Simulation summary

With HSE, we obtain for half-Heusler TiPtGe in F-43m (+1.5% biaxial strain in the (110) plane) a calculated band gap of 1.48 eV.